formula  symmetry  system  theory  remark  result
Ti4Hf3C3N4  I4mm  O substituting for N (site 2 of 4), 25% O  rev-vdW-DF2  -  density of states within about 0.4 eV of the Fermi energy 0.348 states/eV per atom
Ni2YGe  P63/mmc, No. 194  (10-10) face, 10.5 Å slab  LDA  -  density of states within about 0.2 eV of the Fermi energy 0.711 states/eV per atom
SnZnAg2S4  I-42m, No. 121  Mg atom occupying a Sn lattice site (Mg_Sn), substitution level 1/4  PBEsol  doubtful: the moment doesn't fit the electron count, so bands are partly filled on this k-mesh  total spin moment ms of the cell 0.614 μB; maximum spin magnetic moment on a single atom 0.045 μB
AlZnCuNi  P4mm, No. 99  -  MS1  -  density of states within about 0.4 eV of the Fermi energy 0.344 states/eV per atom